First-principles data

Calculations on an O vacancy with 2 N in place of 2 O beside it near the interface of amorphous SiO2 on amorphous InGaZnO4 (model 2) (1.3 Å into the amorphous InGaZnO4 from interface 2) with HISS (remark: one site in one model; the defect moves or rebonds away from this site; includes a wider rearrangement of the stack; an unsure charge correction; the same calculation in HSE06 missed its lab check) yield a defect level (+6/+5) above EV of a-InGaZnO₄ of 1.77 eV and a defect level (+5/0) above EV of a-InGaZnO₄ of 2.34 eV.